Computed values

ZrNi2Ga on InAlAs2(110)
functional: r2SCAN with HSE06 band edges
remark: this method failed its lab check
Ec − EF at the interface: 0.35 eV
EF − Ev at the interface: 1.01 eV

silicon (001) covered by Sc₃Si₅, with interfacial In
functional: r2SCAN meta-GGA
interfacial energy γ: 0.95 J/m^2

vertical MoSeTe/WTeSe heterostructure of monolayers
functional: r2SCAN+rVV10 with HSE06 band edges
conduction band lineup (MoSeTe measured from WTeSe): 0.448 eV

hexagonal NdGa₂ (0001) contact to trigonal hafnium disulfide (0001)
functional: r2SCAN+rVV10 with HSE06 band edges
remark: this method failed a lab check: a barrier's change between two metals on one substrate; 4f levels left out
Ec − EF at the interface: 0.24 eV
EF − Ev at the interface: 1.61 eV

PtS2 on WSSe
functional: r2SCAN+rVV10 with HSE06 band edges
conduction band lineup (PtS₂ measured from WSSe): -0.877 eV

β-AlGa₀.₅In₀.₅O₃/β-Ga₁.₇₅Al₀.₂₅O₃ interface, coherently strained to (010)-oriented β-Ga₂O₃
functional: a dielectric-dependent hybrid + SOC
conduction band lineup (β-Ga1.75Al0.25O3 measured from β-AlGa0.5In0.5O3): 0.192 eV
computed band gap of β-AlGa0.5In0.5O3: 5.138 eV
computed band gap of β-Ga1.75Al0.25O3: 5.240 eV

6H-SiC (0001) covered by magnesium
functional: r2SCAN with HSE06 band edges
remark: this method failed its lab check
Ec − EF at the interface: 0.78 eV
EF − Ev at the interface: 2.13 eV
experiment: Mg on SiC (6H): Schottky barrier for electrons 0.3 eV ((0001) face, n-type, Si-face, as-deposited contact)

cubic hafnium nitride (100)/cubic beryllium sulfide (100) junction
functional: r2SCAN+rVV10
remark: this method failed a lab check: work of separation
interface separation energy: 1.49 J/m^2

W impurity at the Ni site of the NiSi(100)/Si(111) heterointerface, 1.3×10¹⁴ cm⁻²
functional: HSE06 hybrid DFT
remark: an idealized interface; the same calculation in r2SCAN failed its lab check
n-type SBH modulation by the interfacial dopant, relative to the undoped contact: -0.02 eV

Bi(0001) on LaGaO3(100) (orthorhombic perovskite structure)
functional: r2SCAN+rVV10 with HSE06 band edges
Ec − EF at the interface: 2.13 eV

single-layer molybdenum ditelluride in contact with nickel (110)
functional: r2SCAN+rVV10 with HSE06 band edges
remark: this method failed a lab check: a barrier's change between two contacts, against spectra
Ec − EF at the interface: 0.71 eV
EF − Ev at the interface: 0.666 eV

Al on amorphous HfSiO4
functional: r2SCAN with HSE06 band edges
remark: a learned potential made the glass; doubtful
EF − Ev at the interface: 4.87 eV